DFT results

| Crystal | Space group | System | Functional | Result |
|---|---|---|---|---|
| TaTiMoPd | P4mm | - | DFT (LDA) | density of states within about 0.2 eV of the Fermi energy 0.806 states/eV per atom; mean carrier speed at the Fermi energy 3.421 10⁵ m/s |
| Y2CoMnCSi2 | #8 | uniaxial strain ε = -1% along [001] | DFT-PBEsol | density of states within about 0.2 eV of the Fermi energy 0.461 states/eV per atom; energy difference ΔE with respect to the unstrained lattice 0.786 meV/atom; axial stress under uniaxial loading (tensile positive) -1.875 GPa |
| Hf2MnOs3 | #166 | with the lattice vectors of Hf2MnFe3 | DFT (r2SCAN) | density of states within about 0.2 eV of the Fermi energy 0.808 states/eV per atom |
| Ti2RuGe2 | #127 | - | HSE12 | density of states within about 0.2 eV of the Fermi energy 0.279 states/eV per atom |